Calculated properties

Crystal	Symmetry	Theory	Remark	Result
Ca2TiO4	Fd-3m	HSE06	-	calculated direct band gap 5.85 eV
RuAsSe	P21/c	HSE06	-	calculated direct band gap 1.59 eV; calculated electronic band gap E_g with SOC included 1.22 eV
TlDySe2	R-3m	r²SCANh	4f levels left out	calculated direct band gap 2.84 eV; calculated electronic band gap E_g with SOC included 1.85 eV
ordered Hf0.25Zr0.75O2	I-42m	HSE06	-	calculated direct band gap 5.89 eV; mass density 7.21 g/cm³; decomposition energy (negative if stable) 37 meV atom⁻¹
Cu2CdGeSe2S2	C2	HSE06	-	calculated direct band gap 1.27 eV; calculated electronic band gap E_g with SOC included 1.23 eV; mass density 5.11 g/cm³; decomposition energy (negative if stable) 4 meV atom⁻¹
ordered Hg0.25Cd0.75Se	P-4m2	HSE06	-	calculated direct band gap 1.04 eV
Mg2PN3	Cmc21	HSE06	-	calculated direct band gap 5.81 eV
ZnAlON	Pna2_1	HSE06	-	calculated direct band gap 3.62 eV
Co3GaSnS2	R-3m	HSE06	-	calculated direct band gap 0.53 eV
Rb2HfSi3O9	P63/m	HSE06	-	calculated direct band gap 6.97 eV
Sr2OSe	P4/nmm	HSE06	-	calculated direct band gap 3.42 eV
NH3BH3	Cmc2_1	r²SCAN+rVV10	-	calculated direct band gap 6.70 eV
Sr2Sc2(B2O5)(BO3)2	P-1	HSE06	-	calculated direct band gap 6.50 eV
CaAg2SiSe4	I222	HSE06	-	calculated direct band gap 1.63 eV; calculated electronic band gap E_g with SOC included 1.01 eV; mass density 4.99 g/cm³; decomposition energy (negative if stable) 39 meV atom⁻¹
Si2(CN2)N2	Aea2	HSE06	-	calculated direct band gap 5.83 eV
CaSc2Se4	Fd-3m	HSE06	-	calculated direct band gap 2.61 eV